Computed values

1. regular O atom (as a self-trapping site) near the interface of amorphous Al2O3 on amorphous InGa3Zn2O8, 1.9 Å deep in the a-Al2O3 layer measured from interface 2, bonded to 2 Al: HSE06 (remark: one site in one model; the glass itself may hold the carrier; this method missed its lab check; includes rebonding) E − EV of amorphous InGa3Zn2O8 for the vertical +1 → 0 transition 2.77 eV, Franck-Condon relaxation energy in charge state 0 after the vertical transition from +1 1.91 eV, ΔQ (+1/0) 4.5 amu^½ Å